Computed values

Formula, Space group, System, Method, DOS near EF (about ±0.2 eV) [states/eV per atom]
La3Bi2Te, P-3m1, -, r²SCAN, 0.400
Au3AgZn4, R-3m, "(11-20) surface, 6.6 Å film", optPBE-vdW, 0.297
Hf2MoPd, Fm-3m, "(110)-oriented surface, 6.9 Å thick film", mTASK, 0.656
Y6In2N, Fm-3m, "(111)-oriented surface, 16.6 Å thick film", r²SCAN, 0.928
HfZr4Ag, P4/mmm, "(110)-oriented surface, 6.6 Å thick film", HSE06, 1.071
TiZn3, P63/mmc, "(0001)-oriented surface, 4.3 Å thick film", HSE06, 0.452
Ni2AuSn2Sb2, R-3m, "(10-11) surface, 7.3 Å film", r²SCAN, 0.419
La5Sn2Ge, Pbam, "(010)-oriented surface, 6.3 Å thick film", r²SCAN, 1.155
Pd, R-3m, "(0001)-oriented surface, 13.6 Å thick film", r²SCAN, 2.151
beta-MoB, Cmcm, "(100) surface, 4.7 Å film", r2SCAN+SOC, 0.677
Ti5Se4, I4/m, "(101)-oriented surface, 6.5 Å thick film", HSE06, 0.609
TiSi2-type TiGe2, -, "(001)-oriented surface, 8.7 Å thick film", WC, 0.935
TaIr, I41/amd, "(001)-oriented surface, 10.4 Å thick film", mBEEF, 0.819
Hf2FeIn, P4/mmm, -, mBEEF, 0.771
V2CS2, P-3m1, -, rMS-RPBEl, 0.306
TiV2C, Cmcm, "(010)-oriented surface, 4.3 Å thick film", rMS-RPBEl, 1.101